First-principles data

r2SCAN+D3(BJ) predicts that LiH₃NBr (P2₁) has a hole mass (harmonic mean over directions) of 1.459 m_e.
PBEsol gives TiZnP₂O₈ (C2/m) a hole mass (harmonic mean over directions) of 2.025 m_e.
PBEsol gives KRb₅Ag₂Br₄ (potassium rubidium silver bromide) (C2/m) (remark: doubtful) a hole mass (harmonic mean over directions) of 1.498 m_e.
r2SCAN+D3(BJ) gives C₂H₁₀N₂O₅ (P2₁2₁2) (remark: doubtful) a hole mass (harmonic mean over directions) of 4.630 m_e.
r2SCAN+D3(BJ) gives RuO₄ (ruthenium oxide) (C2/c) (remark: doubtful) a hole mass (harmonic mean over directions) of 4.440 m_e.
vdW-DF-cx gives C₆H₆S₆ (P2₁/c) (remark: doubtful) a hole mass (harmonic mean over directions) of 3.740 m_e.
rVV10 gives C18H4I4N4S4 (P-1) (at 2 GPa) a hole mass (harmonic mean over directions) of 2.651 m_e.
r2SCAN+rVV10 predicts that HfZr3S6Se2 (P3m1) has a hole mass (harmonic mean over directions) of 0.276 m_e and a median energy of the optical transitions of 4.165 eV.
r2SCAN predicts that S (C2/c) (under +3% shear between [010] and [001]) has a hole mass (harmonic mean over directions) of 0.595 m_e.
PBEsol gives Cs₂AuBi intermetallic (Cmcm) a hole mass (harmonic mean over directions) of 1.119 m_e, a shear modulus (Hill average) of 4.25 GPa, a Young's modulus (Hill average) of 11.44 GPa, a Poisson's ratio (Hill average) of 0.347 and a longitudinal speed of sound in a polycrystal of 1.661 km/s.
r2SCAN+D3(BJ) gives ZrP₂O₆F₂ (P3̄m1) (remark: doubtful) a hole mass (harmonic mean over directions) of 2.202 m_e.
r2SCAN+D3(BJ) gives C₂₈H₁₄F₂N₄ (P1̄) (remark: doubtful: the gap is so narrow that the bands may be inverted) a hole mass (harmonic mean over directions) of 0.619 m_e.
r2SCAN gives MgGaSiN3 (Cc) (+2% biaxial strain in the (001) plane) a hole mass (harmonic mean over directions) of 1.295 m_e, an energy relative to the unstrained cell of 10.53 meV/atom and a mean in-plane stress, positive in tension of 7.762 GPa.
r2SCAN+D4 gives C8H7BrO2 (P-1) (remark: doubtful) a hole mass (harmonic mean over directions) of 3.530 m_e.
r2SCAN predicts that MgCd₃Te₄ (magnesium cadmium telluride) (I4̄2m) (+0.75% (110) biaxial strain) has a hole mass (harmonic mean over directions) of 0.296 m_e, an energy relative to the unstrained cell of 0.671 meV/atom and a mean in-plane stress, positive in tension of 0.487 GPa.
r2SCAN predicts that SiN₂ (Pa3̄) (uniaxial [001] strain of -1.2%) (remark: doubtful) has a hole mass (harmonic mean over directions) of 0.710 m_e.